{"compound": "thermal atomic layer deposition of NiSi from Ni(CO)4 followed by Si2H6 on the mixed Ni/Si-terminated NiSi(111) surface", "system": "doses: 10 Pa for 2 s then 100 Pa for 10 s, with 5 s purges", "method": "a mean-field microkinetic model on r2SCAN+rVV10//rev-vdW-DF2 (worse than guessing on published processes)", "remark": "this model missed its lab check; growth from the precursor alone may be false; the model has no sink for the precursor's carbon, so any that stays limits growth; no growth of NiSi, with solid C favoured; that may be false, as this functional puts deposition too far uphill", "net GPC (Ni, 100 °C) [atoms/nm²]": 0.00, "net GPC (Si, 100 °C) [atoms/nm²]": 0.00}
{"compound": "thermal ALD of Ni2Si on Ni-terminated δ-Ni2Si(100) (axes b < a < c) from Ni(Me-amd)2, then Si3H8", "system": "doses: 10 Pa for 2 s then 100 Pa for 10 s, with 5 s purges, Me-amd: N,N'-dimethylacetamidinate", "method": "a mean-field microkinetic model on r2SCAN+rVV10//rev-vdW-DF2 (worse than guessing on published processes)", "remark": "this model missed its lab check; growth from the precursor alone may be false; the precursor already loosens a ligand as it lands; the model has no sink for the precursor's carbon, so any that stays limits growth; saturation is unsure, as dense layers rebuild the surface; unlimited, CVD-like growth from an endless supply of gas, off the film's composition, with solid C favoured", "net GPC (Ni, 100 °C) [atoms/nm²]": 58, "net GPC (Si, 100 °C) [atoms/nm²]": 120, "net GPC (Ni, 200 °C) [atoms/nm²]": 15000, "net GPC (Si, 200 °C) [atoms/nm²]": 31000, "net GPC (Ni, 300 °C) [atoms/nm²]": 130000, "net GPC (Si, 300 °C) [atoms/nm²]": 260000}
{"compound": "thermal ALD process for NiSi2 with NiCl2 as the first precursor and SiH3CH3 as the second reactant on Si-terminated NiSi2(111)", "system": "doses: 10 Pa for 2 s then 100 Pa for 10 s, with 5 s purges", "method": "a mean-field microkinetic model on optB88-vdW//rev-vdW-DF2 (worse than guessing on published processes)", "remark": "this model missed its lab check; growth from the precursor alone may be false; some by-products' volatility is assumed; saturation is unsure, as dense layers rebuild the surface; no growth of NiSi2; that may be false, as this functional puts deposition too far uphill", "net GPC (Ni, 100 °C) [atoms/nm²]": 0.00, "net GPC (Si, 100 °C) [atoms/nm²]": 0.00}